DFT results

crystal & system & theory & density of states within about 0.2 eV of the Fermi level [states/eV per atom] & mean Fermi velocity [10⁵ m/s] & Drude plasma energy (mean over directions) [eV] & Drude plasma energy (in the basal plane) [eV] & Drude plasma energy (along c) [eV] & resistivity times mean free path, ρλ (mean over directions) [10⁻¹⁶ Ω m²] \\
\hline
α-calcium & +1.5% uniaxial strain parallel to [111] & PBEsol & 1.241 & 3.607 & 4.124 & 4.142 & 4.088 & 11.89 \\